{"compound": "Hf in place of In close to the boundary between an amorphous Al2O3 film and the underlying bixbyite-structure In2O3(001)", "system": "3.7 Å into the bixbyite In2O3 from interface 1", "method": "TASK", "remark": "one site in one model; shallow levels aren't counted", "stable net charge for EF anywhere between Ev and Ec of bixbyite In2O3 [e]": 1}